Simulation summary

| Compound | Space group | Case | Theory | Energy of a vacancy of S with the RPA's correction [eV] |
|---|---|---|---|---|
| SrPb2S3 | No. 71 | neutral V_S | r²SCAN+rVV10 with the RPA's correction | 3.42 |
| Ca3YS4 | No. 47 | neutral V_S | r²SCAN with the RPA's correction | 5.26 |
| AlSiS | No. 166 | neutral V_S | r²SCAN with the RPA's correction | 4.53 |